DFT results

- Re3Mn3In2C2 in P-4m2: WC (remark: not the ground state; doubtful: it includes the strain energy of another functional's geometry) energy relative to the P4mm ordering -26.08 meV atom⁻¹
- Pb$_{3}$SnO$_{4}$ in Imma: rev-vdW-DF2 energy relative to the P4mm ordering -7.302 meV atom⁻¹